PBE0-D3(BJ)//ωB97X-D3(BJ) gives gaseous Cu(CH3N(CH3)CH2CH(CH2)O)(dmap) (dmap: 1-dimethylamino-2-propoxide) (remark: a species has a lower, rearranged form) a singlet–triplet gap (ET − ES) of 19.5 kJ mol⁻¹.
PW6B95-D3(BJ)//ωB97X-D3(BJ) gives gaseous Rh(CH3O)2Cl a singlet–triplet gap (ET − ES) of 14.6 kJ mol⁻¹.